First-principles data

Within DFT-r2SCAN, a neutral Ge-on-Au antisite in CaAuZn2Ge (I4mm) (25-atom cell, from the pure elements) is found to have a formation energy of 0.45 eV. Within r²SCAN+rVV10, an isolated sheet of Sn2SSe (Pmc21) (4 layers thick) is found to have a cleaving energy of 0.50 J m⁻². Within DFT-r2SCAN, N substituting for C in Hf2Ru6C (Fm-3m) (1 in 4) is found to have an a-axis length of 7.963 Å, an average distance from the dopant site to its 6 nearest neighbors of 2.036 Å and a relative change in volume per atom of -0.076 %. Within DFT-HSE06, a P-on-N substitution in MgZr3N (Pm-3m) (site fraction 1/8) is found to have an average DOS within approximately ±0.4 eV of the Fermi level of 0.437 states/eV per atom.